First-principles data

compound, space group, system, theory, result
rock-salt cadmium(II) oxide, -, +1.6% uniaxial strain along [110], PET-OMat-S (machine-learned potential), "energy relative to the unstrained cell 1.215 meV/atom; uniaxial stress, positive in tension 1.786 GPa"
tetragonal ordered Hf0.25Zr0.75O2, "I-42m, No. 121", -1.6% biaxial strain in the (110) plane, PET-OMAD-S (machine-learned potential), "energy relative to the unstrained cell 5.324 meV/atom; mean in-plane stress, positive in tension -5.012 GPa"